When the (2×1)-reconstructed Si0.5Ge0.5(100) surface with every dimer atom capped by a single H, after adsorbing 19.6 × 10¹⁴ O atoms/cm² (surface area of 1.23 nm² per cell) is calculated with HSE06//r2SCAN+rVV10 (remark: a rebuilt layer, which a real surface needn't reach; one random arrangement of the alloy; r2SCAN+rVV10 missed its lab check on level shifts), the shift of the vacuum level from the unmodified surface (against the potential deep in the slab) is 0.48 eV. We ran PBEsol ΔSCF on r2SCAN+rVV10 geometries on a surface Co atom (bonded to 9 Co, and to 2 C of the adsorbate; 0.1 Å above the adsorbate-free surface's top heavy atom; one of 2 alike) beside intact adsorbed PhSH on clean Co(0001) (surface coverage 1.19 nm⁻²) (remark: its lab check passed, but had no case like this; its calibration, in a metal, may not carry over; at best metastable, as a reacted form is lower; about the mean of a spin-split line) and found that its core-level Co 2p3/2 binding energy (from the Fermi level, calibrated to one measured line) is 778.23 eV. When zirconium nitride (ZrN) (Fm-3m) (uniaxial deformation normal to the (100) planes, Poisson effect suppressed) is calculated with r2SCAN meta-GGA, the longitudinal modulus (at small strain) is 541 GPa. When the Ru_Zr defect in monoclinic ZrO2 (charge -3, spin 1/2, about C1 symmetry, nucleus: Zr with 7 O at 2.01 to 2.30 Å and 1 Ru at 2.79 Å, 2.79 Å from the atom with the most spin) is calculated with HSE06 hybrid DFT (remark: hardly checked against measurements for such a metal; this charge is never the stable one; the isotropic part is numerically unsure by about 3 MHz; the isotropic part lacks core polarization), the isotropic ⁹¹Zr hyperfine coupling a is 1.59 MHz.